Q: What does PBEsol on HSE06 geometries give for the V$_\text{Al}$ defect in AlN (aluminium nitride) (charge -1, spin 1, about Cs symmetry, nucleus: Al with 4 N at 1.87 to 1.89 Å, 1.87 Å from the atom with the most spin, mean of 2 alike)?
A: The quadrupole coupling constant C$_{Q}$(²⁷Al) is -3.81 MHz and the spin-up minus spin-down electron count in the atom's Voronoi cell is 0.001 electrons.

Q: What does r2SCAN on HSE06 geometries give for Mg$_\text{Al}$–V$_\text{Al}$ in α-aluminium oxide (charge -1, spin 1/2, about C1 symmetry, nucleus: Al with 6 O at 1.76 to 2.08 Å, 1.92 Å from the atom with the most spin) (remark: the ground state is unsure)?
A: The quadrupole coupling constant C$_{Q}$(²⁷Al) is -4.15 MHz and the spin-up minus spin-down electron count in the atom's Voronoi cell is -0.006 electrons.